Ir₂NiO₆ (001) surface (P4₂/mnm), 13.9 Å thick by HISS (remark: doubtful) => theoretical VBM–CBM gap 0.6 eV
TeSe2 (C2), sheet, 3 layers by HISS => theoretical VBM–CBM gap 2.2 eV
Nb₂Pt, (101)-cut slab, around 12 angstroms thick, outermost niobium swapped out for tantalum by HSE12s => theoretical VBM–CBM gap 0.0 eV
SrMg₂Ag₄ (100) surface (I4/mmm), 3.6 Å thick by HISS => theoretical VBM–CBM gap 0.0 eV
Ti₃W (001) surface (Cmcm), 4.4 Å thick by vdW-DF-cx => theoretical VBM–CBM gap 0.0 eV
Ba2MgS2I2 (I4/mmm), (100) surface, 7.4 Å film by HISS => theoretical VBM–CBM gap 2.9 eV
FePt₄ (100) surface (I4/m), 6.1 Å thick by r2SCAN => theoretical VBM–CBM gap 0.0 eV
HfPt₂Se₄S₂ (P1) by HSE06+D3(BJ) (remark: doubtful: the cells may differ in a second way, such as a distortion that only some of them made, so their differences needn't come from the stated change) => theoretical VBM–CBM gap 1.0 eV
Cd₂SeTe (100) surface (P4/nmm), 4.2 Å thick by sX-LDA => theoretical VBM–CBM gap 1.0 eV
Rb₅AgAs₂ (112̄0) surface (R3̄m), 8.9 Å thick by LDA => theoretical VBM–CBM gap 0.0 eV
Pb₂CdS₂Se (010) surface (P1), 4.2 Å thick by optB88-vdW => theoretical VBM–CBM gap 1.5 eV
Co3Ni (P63/mmc), (0001) surface, 7.9 Å film by PBEsol => theoretical VBM–CBM gap 0.0 eV